Computed values

## ZrN in Fm-3m, O trapped at a vacancy of N, O next to 6 Zr
RPBE on rescaled r2SCAN geometries results
remark: not checked against measurements
binding energy of interstitial oxygen to the vacancy excluding ZPE (positive for attraction): 3.85 eV
trapping energy of interstitial oxygen at the vacancy (positive if trapping is favourable, including r2SCAN zero-point energy): 3.91 eV